First-principles data

DFT (PBEsol) run on cubic Cu1 Ga1 Ni4 Se8 (space group F-43m), +1.5% biaxial strain in the (110) plane (remark: doubtful) finished: average of the two in-plane principal stresses (tension taken as positive) = 1.831 GPa
MACE-MPA-0 (machine-learned potential) run on rhombohedral Al3 O6 Y1 (space group R3) finished: B_0 = 184 GPa
SevenNet-0 (machine-learned potential) run on CdI2, sheet, +3% biaxial strain in its plane (remark: without LO-TO splitting) finished: maximum zone-center phonon frequency (no LO-TO splitting) = 109 cm^-1
r2SCAN+rVV10 run on orthorhombic Ge1 Hf1 S8 Ti2 (space group Pmm2) finished: m_e* = 0.99 mₑ